DFT results

Q: What does r²SCAN+rVV10 give for a parallel bilayer of WSi2N4 with its upper layer shifted 5/12 of the cell's long diagonal from AbBcBbA AbBcBbA stacking (under a vertical pressure of 2 GPa, sites lettered from the bottom, anions in capitals, AbBcBbA BcCaCcB is at 1/3) (remark: not checked against measurements)?
A: The energy (enthalpy) relative to AbBcBbA BcCaCcB stacking is 10.83 meV per unit cell, the spacing of the atomic planes bounding the van der Waals gap is 2.882 Å and the potential step (top vacuum minus bottom vacuum) is 129.6 mV.